* amorphous SiO₂ film surface with an areal OH density of 4.1/nm², reaction OH* + BuPO3H2 → O2P(OH)Bu* + H2O (BuPO3H2 = butylphosphonic acid), 1.45 nm² surface unit cell: r2SCAN+rVV10 (remark: one patch of a glass that a learned potential made; the slab has a lower form) d_Si-O (new bond, product state) 1.64 Å
* NH₂/NH-terminated β-Si₃N₄(0001) (6.0 NH₂/nm², 6.0 NH/nm²), etch step (*N)2Si(OH)2 + H2O(g) → (*N)Si(OH)3 + *NH (H2O breaking the Si-N back bond, with a neighbouring group of the surface as the proton's relay; once the site has reacted with 1 H2O; the site also has a dative bond to *NH2), 1.50 nm² supercell: r2SCAN+rVV10 (remark: other bonds change too) length of the new silicon–oxygen bond in the reaction product 1.66 Å, length of the new N-H bond in the product (shorter of two) 1.02 Å, length of the new N-H bond in the product (longer of two) 1.02 Å
* amorphous Al₂O₃ film surface with an areal OH density of 7.2/nm², reaction SiMe2(nOct)(NMe2) → SiMe2(nOct)* + NMe2* (SiMe2(nOct)(NMe2) = (dimethylamino)dimethyl(octyl)silane), 2.22 nm² surface unit cell: r2SCAN+rVV10 (remark: one patch of a glass that a learned potential made; other bonds change too; the slab has a lower form) d_Si-O (new bond, product state) 1.67 Å, d_N-Al (new bond, product state) 1.85 Å
* dimer-reconstructed Si(100)-(2×1) surface with each dimer atom capped by one H, etch step (*Si)2(*SiH)SiF + H2O(g) → (*Si)(*SiH)SiF(OH) + *SiH (H2O breaking the Si-Si back bond), surface unit cell of 1.18 nm²: r2SCAN+rVV10 r(Si–O) for the newly formed bond, product 1.65 Å, r(Si–H) for the newly formed bond, product 1.49 Å
* hydroxylated monoclinic HfO₂(1̄11) with 2.3 terminal and 2.3 bridging OH/nm², reaction O-H* + Si(nPr)Cl3 → O-Si(nPr)Cl2* + HCl (first ligand exchange), surface cell area 1.31 nm²: r2SCAN+rVV10 r(Si-O), bond formed, in the product geometry 1.58 Å